RbNa$_2$CuO$_2$ (Pnnm) | r2SCAN0 | theoretical smallest direct gap: 4.284 eV
MgCd$_5$Te$_6$ (C222), +4.5% shear, axes [010] and [001] | HSE | theoretical smallest direct gap: 1.645 eV | energy relative to the unstrained cell: 4.460 meV/atom | shear stress: 0.904 GPa
SrSeO$_4$ (I4$_1$/a) | r²SCAN | theoretical smallest direct gap: 4.655 eV
K$_2$RbSc$_3$S$_6$ (Cm) | HSE | theoretical smallest direct gap: 3.452 eV
SrYAgSe$_3$ (Cmcm), at the lattice parameters of SrLaAgSe$_3$ | r²SCAN | theoretical smallest direct gap: 2.073 eV
Sc$_2$InYN$_4$ (C2/m) | DFT-LDA | theoretical smallest direct gap: 1.181 eV
Pb2BiNbO6 (R3) | N12-SX | theoretical smallest direct gap: 3.704 eV
HfSnS4 (P-3m1), +1.5% biaxial strain in the (0001) plane, other dimensions held | TASK | theoretical smallest direct gap: 2.625 eV